DFT results

## Al5PSbAs3 (Cm)
DFT (PBEsol) results
density: 3.615 g/cm³
mean distance to the nearest neighbour: 2.447 Å
lattice constant a: 21.10 Å
lattice constant b: 4.056 Å
lattice constant c: 5.716 Å
β of the conventional cell: 105.7 °

## Sn2GeSi5C4 (Pm)
DFT (r2SCAN) results
density: 4.593 g/cm³
mean distance to the nearest neighbour: 1.984 Å
lattice constant a: 5.198 Å
lattice constant b: 3.044 Å
lattice constant c: 11.43 Å
β of the conventional cell: 94.91 °

## SnPbSi4C5Ge (Pm)
DFT (PBE) results
density: 5.541 g/cm³
mean distance to the nearest neighbour: 1.974 Å
lattice constant a: 5.985 Å
lattice constant b: 3.312 Å
lattice constant c: 8.632 Å
β of the conventional cell: 91.42 °

## YNi3Rh2 (P6/mmm)
DFT (PBEsol) results
density: 9.049 g/cm³
mean distance to the nearest neighbour: 2.539 Å
lattice constant a: 4.928 Å
lattice constant c: 4.109 Å
mean distance from Ni to its 6 nearest neighbours: 2.475 Å
mean distance from Rh to its 6 nearest neighbours: 2.499 Å

## titanium(IV) bromide (P2/c)
PBE+D3(BJ) results
density: 4.165 g/cm³
mean distance to the nearest neighbour: 2.420 Å
lattice constant a: 6.468 Å
lattice constant b: 7.595 Å
lattice constant c: 6.270 Å
β of the conventional cell: 107.9 °
experiment: TiBr4 (Pa-3): density = 3.3 g/cm³

## rubidium tetrafluoroaluminate (P4/mbm)
DFT (PBEsol) results
density: 3.762 g/cm³
mean distance to the nearest neighbour: 1.992 Å
lattice constant a: 5.140 Å
lattice constant c: 6.298 Å
mean distance from Rb to its 8 nearest neighbours: 2.911 Å
experiment: a = 5.125, c = 6.283 Å (TlAlF4-related)

## Mo4S3TeSe4 (Pm)
rev-vdW-DF2 results
density: 6.342 g/cm³
mean distance to the nearest neighbour: 2.480 Å
lattice constant a: 5.671 Å
lattice constant b: 3.279 Å
lattice constant c: 13.00 Å
β of the conventional cell: 90.16 °

## EuLuV2Se8 (I-4m2)
DFT (PBEsol) results
density: 5.436 g/cm³
mean distance to the nearest neighbour: 2.357 Å
lattice constant a: 9.326 Å
lattice constant c: 7.451 Å
mean distance from Eu to its 8 nearest neighbours: 2.993 Å
mean distance from Lu to its 8 nearest neighbours: 2.906 Å

## Al2B2N2AsP (Pmm2)
PBE+D3(BJ) results
density: 3.002 g/cm³
mean distance to the nearest neighbour: 1.836 Å
mean distance from As to its 3 nearest neighbours: 1.886 Å
mean distance from P to its 3 nearest neighbours: 1.812 Å

## Sn3PbSi4C5Ge3 (Pm)
DFT (r2SCAN) results
density: 5.706 g/cm³
mean distance to the nearest neighbour: 2.079 Å
lattice constant a: 6.460 Å
lattice constant b: 3.505 Å
lattice constant c: 12.26 Å
β of the conventional cell: 90.36 °

## Zr2SnGeO8 (I-42m)
DFT (PBE) results
density: 6.170 g/cm³
mean distance to the nearest neighbour: 1.964 Å
lattice constant a: 5.047 Å
lattice constant c: 10.60 Å
mean distance from Zr to its 4 nearest neighbours: 2.057 Å
mean distance from Sn to its 4 nearest neighbours: 2.201 Å

## W2Nb2Se3STe4 (P3m1)
rVV10 results
density: 7.571 g/cm³
mean distance to the nearest neighbour: 2.654 Å
lattice constant a: 3.524 Å
lattice constant c: 27.18 Å
mean distance from S to its 3 nearest neighbours: 2.493 Å
mean distance from Se to its 3 nearest neighbours: 2.611 Å

## MgCdSnGeO6 (R3)
DFT (PBEsol) results
density: 6.194 g/cm³
mean distance to the nearest neighbour: 1.979 Å
lattice constant a: 5.248 Å
lattice constant c: 14.30 Å
mean distance from Sn to its 6 nearest neighbours: 2.076 Å
mean distance from Ge to its 6 nearest neighbours: 1.932 Å

## Cs2AgInBr2Cl4 (I4/mmm)
DFT (PBEsol) results
density: 4.448 g/cm³
mean distance to the nearest neighbour: 2.811 Å
lattice constant a: 7.380 Å
lattice constant c: 10.83 Å
mean distance from Br to its 2 nearest neighbours: 2.708 Å
mean distance from Cl to its 2 nearest neighbours: 2.609 Å

## α-aluminium orthophosphate
DFT (PBE) results
density: 2.451 g/cm³
mean distance to the nearest neighbour: 1.574 Å
lattice constant a: 5.061 Å
lattice constant c: 11.17 Å
mean distance from Al to its 4 nearest neighbours: 1.753 Å
experiment: density = 2.59 g/cm³ (hexagonal, 298 K), a = 4.9 Å (quartz type (C8))

## AlIn3N4 (P-43m)
DFT (PBEsol) results
density: 6.312 g/cm³
mean distance to the nearest neighbour: 2.007 Å
lattice constant a: 4.827 Å
mean distance from In to its 4 nearest neighbours: 2.153 Å
mean distance from Al to its 4 nearest neighbours: 1.919 Å

## LuGe2NbO8 (I-4m2)
DFT (PBE) results
density: 6.217 g/cm³
mean distance to the nearest neighbour: 1.833 Å
lattice constant a: 6.790 Å
lattice constant c: 6.271 Å
mean distance from Ge to its 4 nearest neighbours: 1.770 Å

## Pb4SnTe2S3 (C2/m)
DFT (PBEsol) results
density: 7.662 g/cm³
mean distance to the nearest neighbour: 2.957 Å
lattice constant a: 14.18 Å
lattice constant b: 4.298 Å
lattice constant c: 10.62 Å
β of the conventional cell: 119.6 °

## Na2Ag4NbBiTe8 (Amm2)
DFT (PBEsol) results
density: 5.533 g/cm³
mean distance to the nearest neighbour: 2.736 Å
lattice constant a: 9.582 Å
lattice constant b: 9.604 Å
lattice constant c: 11.74 Å
mean distance from Nb to its 4 nearest neighbours: 2.608 Å

## MgPb4SnSe4S2 (P2/m)
DFT (PBE) results
density: 6.878 g/cm³
mean distance to the nearest neighbour: 2.920 Å
lattice constant a: 7.351 Å
lattice constant b: 4.251 Å
lattice constant c: 10.45 Å
β of the conventional cell: 90.45 °

## HfZrN2 (P4/mmm)
DFT (PBE) results
density: 10.34 g/cm³
mean distance to the nearest neighbour: 2.286 Å
mean distance from Hf to its 6 nearest neighbours: 2.286 Å
mean distance from Zr to its 6 nearest neighbours: 2.286 Å

## Mg2GeSnN4 (Pc)
DFT (PBE) results
density: 4.669 g/cm³
mean distance to the nearest neighbour: 1.959 Å
lattice constant a: 5.382 Å
lattice constant b: 5.763 Å
lattice constant c: 8.653 Å
β of the conventional cell: 128.3 °

## Ga3As2PO12 (C2)
DFT (r2SCAN) results
density: 3.991 g/cm³
lattice constant a: 8.534 Å
lattice constant b: 5.014 Å
lattice constant c: 11.32 Å
β of the conventional cell: 90.03 °
mean distance from P to its 4 nearest neighbours: 1.536 Å

## Al2SbP (P-4m2)
DFT (PBEsol) results
density: 3.494 g/cm³
mean distance to the nearest neighbour: 2.473 Å
mean distance from P to its 4 nearest neighbours: 2.425 Å
mean distance from Sb to its 4 nearest neighbours: 2.617 Å

## carbon dioxide (P6222)
DFT (PBE) results
density: 2.948 g/cm³
mean distance to the nearest neighbour: 1.398 Å
lattice constant a: 4.291 Å
lattice constant c: 4.663 Å
mean distance from C to its 4 nearest neighbours: 1.398 Å
experiment: CO2 (solid, Pa-3): density = 1.54 g/cm³ (194.7 K, initial density of shock-experiment sample)

## Pb3CdSeSTe2 (P1)
DFT (r2SCAN) results
density: 7.700 g/cm³
mean distance to the nearest neighbour: 3.026 Å
lattice constant a: 7.596 Å
lattice constant b: 7.597 Å
lattice constant c: 14.47 Å
mean distance from Se to its 6 nearest neighbours: 3.082 Å

## PdCuSn2 (R3)
DFT (r2SCAN) results
density: 8.680 g/cm³
mean distance to the nearest neighbour: 2.640 Å
lattice constant a: 7.136 Å
lattice constant c: 15.90 Å
mean distance from Pd to its 8 nearest neighbours: 2.718 Å

## Sn2GeZnO4 (Pm)
rVV10 results
density: 5.207 g/cm³
mean distance to the nearest neighbour: 2.063 Å
lattice constant a: 4.769 Å
lattice constant b: 4.035 Å
lattice constant c: 7.283 Å
β of the conventional cell: 91.04 °

## HfWZr4Ti2N8 (I4/mmm)
DFT (PBE) results
density: 8.617 g/cm³
mean distance to the nearest neighbour: 2.237 Å
lattice constant a: 6.340 Å
lattice constant c: 8.965 Å
mean distance from Hf to its 6 nearest neighbours: 2.233 Å
mean distance from W to its 6 nearest neighbours: 2.250 Å

## Cs4Sn3PbI12 (Pm)
DFT (PBE) results
density: 4.566 g/cm³
mean distance to the nearest neighbour: 3.326 Å
lattice constant a: 10.88 Å
lattice constant b: 4.836 Å
lattice constant c: 18.09 Å
β of the conventional cell: 90.13 °

## FeCoPtNi9 (P3m1)
DFT (PBE) results
density: 10.14 g/cm³
mean distance to the nearest neighbour: 2.485 Å
lattice constant a: 5.063 Å
lattice constant c: 6.183 Å
mean distance from Fe to its 12 nearest neighbours: 2.521 Å
mean distance from Co to its 12 nearest neighbours: 2.514 Å

## Cu3PtAl12 (Im-3m)
DFT (PBE) results
density: 4.858 g/cm³
mean distance to the nearest neighbour: 2.756 Å
lattice constant a: 7.857 Å
mean distance from Cu to its 12 nearest neighbours: 2.769 Å
mean distance from Pt to its 12 nearest neighbours: 2.803 Å